formula; space group; theory; remark; result; experimental value
LiSrMgSiN3; C2/m; HSE06; -; computed band-gap energy 4.15 eV; -
massicot (PbO); -; r2SCAN+rVV10; -; "calculated density 9.64 g/cm³; signed distance to the hull of all other phases (positive above) -193 meV per atom; energy of cohesion 4.24 eV atom⁻¹"; density 9.64 g/cm³ (massicot (orthorhombic)), cohesive energy 3.4134 eV per atom (yellow, 0 K)
ScGa; Cmcm; r²SCAN; the magnetic order is undecided; net magnetic moment μ 0.09 μB per atom; -
Co2TiSi; Fm-3m; r²SCAN; -; "mean interband contribution to Im ε between 800 and 2500 nm 9.1; average C_abs/V of a small sphere in water (λ = 700–1350 nm) 3.02 μm² per μm³; average C_abs/V of a small sphere in water (λ = 400–700 nm) 4.0 μm² per μm³"; -
ZrVP; Pnma; r²SCAN; -; net magnetic moment μ 0.00 μB per atom; -
gamma-Mg2GeO4; -; r²SCAN; -; phonon thermal conductivity κph in the direction where it is highest, from the Boltzmann equation with r2SCAN at 300 K 34.19 W/m·K; -
BaAgGe; P63/mmc; r²SCAN; -; E_form -0.45 eV atom⁻¹; -
Cd4ZnSe5; R3m; HSE06+D3; -; mean atomic volume 26.6 Å^3/atom; -